First-principles data

| compound | case | theory | remark | density of states within about 0.2 eV of the Fermi level [states/eV per atom] |
|---|---|---|---|---|
| SrZn₂Al₂ | (100) slab, approximately 8 Å thick, indexed in the ordered unit cell, with In on the outermost Al sites | LDA | doubtful | 0.552 |